Simulation summary

| compound | system | method | remark | result |
|---|---|---|---|---|
| a-InGaO (In:Ga = 1:1) | In atom (bonded to 6 O; 2.89 Å from the defect) at an O vacancy holding two H (charge +2; as one H on metal and a hydroxyl; the missing O was bonded to 1 In and 2 Ga; nearest metals Ga at 1.8 Å, Ga at 1.9 Å, In at 2.4 Å, Ga at 3.4 Å and In at 3.8 Å) | LAK on r²SCAN geometries | such values missed their lab check, which had only other elements; a learned potential made the glass | quadrupole coupling C_Q of ¹¹⁵In 194 MHz |
| amorphous In-Ga-Zn oxide (In:Ga:Zn = 1:3:2) | In atom (bonded to 6 O at 2.08 to 2.28 Å), defect-free, quenched sample 4 | r2SCAN meta-GGA | such values missed their lab check, which had only other elements; a learned potential made the glass | quadrupole coupling C_Q of ¹¹⁵In -221 MHz; field-gradient asymmetry η 0.61 |
| amorphous 1:2:1 indium-gallium-zinc oxide | In atom (bonded to 5 O; 3.52 Å from the defect) at interstitial H (charge -1; as a hydroxyl; nearest metals Ga at 2.5 Å, Ga at 2.6 Å, Zn at 2.6 Å, In at 2.8 Å and Ga at 2.8 Å) | HSE06 on r²SCAN geometries | such values missed their lab check, which had only other elements; a learned potential made the glass; it may ionize in a larger cell; metals trap two of the electrons, and in HSE06 such forms are almost never as stable as charge +1 | quadrupole coupling C_Q of ¹¹⁵In 284 MHz |
| low-density a-InGaZnO4 model with ρ = 5.24 g·cm⁻³ | In atom (bonded to 5 O; 3.68 Å from the defect) at an O vacancy (charge +2; the missing O was bonded to 1 Ga and 3 Zn; nearest metals Zn at 1.8 Å, Ga at 2.0 Å, Zn at 2.8 Å, Zn at 2.8 Å and In at 3.5 Å) | r2SCAN meta-GGA | such values missed their lab check, which had only other elements; a learned potential made the glass; includes a lasting rearrangement of the glass; the sign means little, as η is near 1 | quadrupole coupling C_Q of ¹¹⁵In -131 MHz; field-gradient asymmetry η 0.98 |
| a-InZnO (In:Zn = 1:2) | In atom (bonded to 5 O; 3.06 Å from the defect) at interstitial H (charge -1; as H on metal; nearest metals In at 1.9 Å, In at 1.9 Å, In at 3.1 Å, Zn at 3.1 Å and Zn at 3.2 Å) | r2SCAN meta-GGA | such values missed their lab check, which had only other elements; a learned potential made the glass; usually not the lowest form at this charge | quadrupole coupling C_Q of ¹¹⁵In -290 MHz; field-gradient asymmetry η 0.56 |
| amorphous 2:2:1 indium-gallium-zinc oxide | In atom (bonded to 5 O at 2.10 to 2.15 Å), defect-free, quenched sample 4 | r²SCAN with semicore states | such values missed their lab check, which had only other elements; a learned potential made the glass | quadrupole coupling C_Q of ¹¹⁵In 263 MHz |
| am-In2O3 | In atom (bonded to 6 O at 2.12 to 2.36 Å), defect-free, quenched sample 4 | r2SCAN meta-GGA | such values missed their lab check, which had only other elements; a learned potential made the glass | quadrupole coupling C_Q of ¹¹⁵In 200 MHz; field-gradient asymmetry η 0.17 |
| a-InZnO (In:Zn = 2:1) | In atom (bonded to 5 O at 2.04 to 2.24 Å) (the lower in coupling of 2 such), defect-free, quenched sample 2 | r2SCAN meta-GGA | such values missed their lab check, which had only other elements; a learned potential made the glass | quadrupole coupling C_Q of ¹¹⁵In 113 MHz; field-gradient asymmetry η 0.42 |
| amorphous 5:1:6 indium-gallium-zinc oxide | In atom (bonded to 5 O; 3.33 Å from the defect) at an O vacancy holding two H (charge 0; as two H on metals; the missing O was bonded to 1 In and 3 Zn; nearest metals Zn at 1.9 Å, Zn at 1.9 Å, In at 2.1 Å, Zn at 2.2 Å and In at 3.6 Å) | LAK on r²SCAN geometries | such values missed their lab check, which had only other elements; a learned potential made the glass | quadrupole coupling C_Q of ¹¹⁵In -87 MHz |
| amorphous 3:1:1 indium-gallium-zinc oxide | In atom (bonded to 5 O; 3.97 Å from the defect) at an O vacancy holding one H (charge -1; as H on metal; the missing O was bonded to 3 In and 1 Ga; nearest metals Ga at 1.4 Å, In at 2.0 Å, In at 2.5 Å, In at 3.6 Å and Ga at 3.9 Å) | LAK on r²SCAN geometries | such values missed their lab check, which had only other elements; a learned potential made the glass; metals trap two of the electrons, and in HSE06 such forms are almost never as stable as charge +1 | quadrupole coupling C_Q of ¹¹⁵In 152 MHz |
| amorphous 2:1:3 indium-gallium-zinc oxide | In atom (bonded to 6 O at 2.07 to 2.36 Å), defect-free, quenched sample 1 | r²SCAN with semicore states | such values missed their lab check, which had only other elements; a learned potential made the glass | quadrupole coupling C_Q of ¹¹⁵In -238 MHz |
| amorphous In-Ga-Zn oxide (In:Ga:Zn = 4:2:3) | In atom (bonded to 6 O; 3.50 Å from the defect) at an O vacancy (charge 0; the missing O was bonded to 2 In and 1 Ga; nearest metals Ga at 1.6 Å, In at 1.8 Å, In at 1.9 Å, In at 3.1 Å and Ga at 3.3 Å) | LAK on r²SCAN geometries | such values missed their lab check, which had only other elements; a learned potential made the glass | quadrupole coupling C_Q of ¹¹⁵In 106 MHz |